Si(111), with one Cl on each top Si atom, then modified (Cl replaced by F: 7.8 per nm²), recoil ejection of SiF from the surface, kick along the outward normal to the group SiF as a whole, which has 3 Si-Si bonds to the surface and whose Si lies 1.61 Å below the highest atom, 1.15 nm² cell at 0 K
functional: r²SCAN
remark: this method missed its lab check on differences between elements' cohesive energies
unrelaxed removal energy of neutral SiF (all atoms fixed): 6.08 eV

α-quartz SiO2(0001) with 9.7 F per nm², recoil ejection of F from the surface, kick along the outward normal to the F atom, which has 1 F-Si bond to the surface and is outermost, 1.44 nm² cell at 0 K
functional: HSE06 on r2SCAN geometries
remark: not checked against measurements
unrelaxed removal energy of neutral F (all atoms fixed): 6.87 eV

dimerized Si0.5Ge0.5(100) (2×1) precovered with one H per dimer atom and loaded with an additional 2.4 HCl per nm², recoil ejection of GeH2 from the surface, GeH2 group with 2 Ge–Ge bonds to the solid and its Ge at 3.11 Å below the outermost atom, launched as a whole along the outward normal, 1.22 nm² surface cell, T = 0 K
functional: RPBE on r2SCAN geometries
remark: not checked against measurements
unrelaxed removal energy of neutral GeH2 (all atoms fixed): 3.35 eV